Computed values

| formula | case | method | remark | stable charge state q at E_F = E_V (4H-SiC) [e] | most stable charge state when E_F lies at the CBM of 4H-SiC [e] |
|---|---|---|---|---|---|
| Si on C's site near the interface of nitrided SiO2 on the polar faces of 4H-SiC | 0.4 Å into the 4H-SiC from interface 2, the C face, (000-1), of 4H-SiC against nitrided SiO2, at a site bonded to 1 O + 3 Si | DFT-HSE06 | one site in one model; shallow levels aren't counted | 1 | 0.00 |